Compound, Symmetry, Case, Theory, Remark, Result
near-interfacial W-on-In defect (H added) in Al2O3 (amorphous) on In2O3(001) (bixbyite), -, "6.6 Å away from interface 1, within the bixbyite In2O3", HSE06 hybrid DFT, one site in one model; shallow levels aren't counted; the passivant doesn't stay bonded at the defect, ground-state defect charge q for εF at the valence-band maximum of In2O3 (bixbyite) 4 e; most stable charge state for EF at the bixbyite In2O3 CBM 3 e
gas-phase ion-pair formation e⁻ + AlH2(NMe2) → AlH2⁺ + NMe2⁻ + e⁻, -, -, ωB97M-V//ωB97X-D3(BJ), not checked against measurements, minimum energy thermochemically required for the reaction at 0 K 10.62 eV
monoclinic HfO2, P21/c, "Fe on Hf's site, net spin 6 μB at charge +2 and 5 μB at charge +1", DD-r2SCAN, the same atoms are lower as another defect; the spin is unsure; from an extrapolated curve; such values missed their lab check, "relaxation energy in charge state +2, from the equilibrium geometry of charge state +1 1.15 eV; Huang-Rhys parameter for charge state +2, from the relaxed geometry of charge state +1 35"
low-density amorphous structure of InGaZnO4 at 5.53 grams per cubic centimetre, -, "Ga atom (bonded to 4 O at 1.80 to 1.88 Å), quenched structure 2, no defects", r2SCAN with semicore states, such values missed their lab check; a learned potential made the glass, C_Q (e²qQ/h) of ⁷¹Ga -21.9 MHz
amorphous indium zinc oxide with an atomic In:Zn ratio of 1:1, -, "Zn atom (bonded to 4 O at 1.93 to 2.01 Å) (the lower in coupling of 2 such), quenched structure 2, no defects", HSE06 on r2SCAN geometries, such values missed their lab check; a learned potential made the glass, ⁶⁷Zn C_Q 13.0 MHz
the aqueous cleavage of the Zr-O bond of ZrF3-OZr(OH)3 (a cluster model of ZrO2) by H2O2 (keeping its O-O bond), -, "3 further explicit waters, etchant at 1 mol/L, a path on which the metal first binds the new group", ωB97M-V/SMD//B3LYP-D4, "this method missed its lab check; the metal has fewer neighbors than in many solids, so may react far more easily than its film; the metal may hold too few waters; ωB97M-V's barriers on metals are below measured ones; forms with a further bridge, which can be much lower, were left out", Δ‡G at 25 °C (greatest increase from the reactants or any preceding local minimum) 46.1 kJ/mol; common logarithm of the transition-state theory (TST) rate per bond per second in 1 molar etchant at 25 °C 4.7
"silanol-terminated SiO2 (α-cristobalite, (101) face) with 4.9 single ≡Si–OH sites per nm²", -, "Hf atom (in C6H16HfN2; bonded to 2 N, and to 2 O of the surface) of the adsorbed product of the step O-H* + O-Hf(NEtMe)3* → (O)2Hf(NEtMe)2* + HNEtMe (earlier: Hf(NEtMe)4 binds at O-H and loses NEtMe as HNEtMe), adsorption density 0.61 nm⁻²", r2SCAN+rVV10, the product may have lower forms, d_min(Hf–N) 2.01 Å; max. Hf-N bond distance 2.07 Å; minimum Hf–O bond distance to the substrate 1.95 Å; largest Hf(adsorbate)–O(surface) bond distance 1.96 Å; z coordinate relative to the highest non-hydrogen atom of the slab without adsorbate 0.8 Å
adsorbed cyclo-BBB on the (111) surface of rhodium, -, -, r2SCAN+rVV10//rev-vdW-DF2, "the same calculation in rev-vdW-DF2 missed its lab check; some starts fell apart, so it may be short-lived; the slab's lower magnetic state isn't used", reaction energy of formation from gaseous BH3 and gaseous H2 -3.21 eV